Calculated properties

## LaMgCu2Ga2 (space group P-3m1)
r²SCAN results
Cu–Ga nearest-neighbor distance: 2.47 Å
Mg–Cu nearest-neighbor distance: 2.76 Å
La–Ga nearest-neighbor distance: 3.24 Å

## Au1 Ba1 Cu1 P1 (space group P4/nmm, No. 129)
r²SCAN results
unscreened free-electron (Drude) plasma energy: 4.18 eV
minimum Drude plasma frequency over polarization directions: 0.88 eV
lowest plasmon excitation energy: 10.77 eV
absorptance averaged over the solar spectrum in the opaque limit: 52 %
VLT (10 nm film): 51 %
hyperbolic bandwidth: 0.72 eV

## Mo3 Nb4 Rh1 (space group Pmmm, No. 47)
r²SCAN results
L* (CIELAB colour): 84
CIELAB a*: 2
CIE b*: 7
metric chroma C*ab: 7

## Mg3NiIr2 (space group Cmmm)
r²SCAN results
worst-axis ρ0λ: 15.4 ×10⁻¹⁶ Ω m²